DFT results

Within r2SCAN on r2SCAN+rVV10 geometries, a surface Ir atom (bonded to 9 Ir, and to Cl of the adsorbate; level with the adsorbate-free surface's top heavy atom; one of 3 alike) beside adsorbed atomic Cl on clean Ir(111) surface (areal coverage of 0.98 per square nanometer) is found to have a Bader charge on Ir in the ground state of 0.04 e and an atoms-in-molecules (AIM) charge on Ir with the core vacancy present and its charge counted of -0.11 e.
one Ir atom on free-standing pristine graphene, at 2% biaxial tension (where it lands) was studied in r2SCAN+rVV10, where its Bader charge on the Ir atom equals 0.12 e, its μ_Ir (Hirshfeld) equals 1.02 Bohr magnetons, its total spin magnetic moment equals 1 Bohr magnetons and its d_min(Ir–C) equals 2.06 Å.
Within r²SCAN, an excess Ir atom in non-crystalline HfSiO4 (charge: +1, configurational average over supercells) (remark: a learned potential made the glass) is found to have a Bader charge of iridium (Ir) at the beginning of the diffusion hop of 0.52 e, a N↑ − N↓ in the initial state of migration of 0 Bohr magnetons, a closest-atom distance from Ir at the starting site for migration of 2.01 Å and a network deformation energy of the glass in the initial configuration of the diffusion hop of 4.16 eV.
Within r²SCAN, an excess Ir atom in non-crystalline W2C (geometry-optimized from the largest cavities, site average) (remark: a learned potential made the glass) is found to have a Bader charge of Ir at rest of -0.73 e, an Ir Bader volume at the local minimum of 16.7 Å^3, a m_Ir at the local minimum of 0.0 Bohr magnetons and a nearest-neighbour distance from Ir at its equilibrium position of 2.10 Å.
one iridium atom on free-standing monolayer 1H-WS2 with one tungsten vacancy (at its landing site) was studied in r2SCAN+rVV10, where its Bader charge on the Ir atom equals 0.30 e, its μ_Ir (Hirshfeld) equals 0.11 Bohr magnetons, its total spin magnetic moment equals 1 Bohr magnetons, its d_min(Ir–S) equals 2.29 Å and its d_min(Ir–W) equals 2.82 Å.
Within r2SCAN+rVV10, one Ir atom on a substrate-free 1H-MoTe2 single layer with an isolated Te vacancy in the upper atomic plane of Te (as adsorbed, bottom-side approach) is found to have a Bader charge on the Ir atom of -0.52 e, a μ_Ir (Hirshfeld) of 0.42 Bohr magnetons, a total spin magnetic moment of 1 Bohr magnetons, a d_min(Ir–Te) of 2.47 Å and a d_min(Ir–Mo) of 2.76 Å.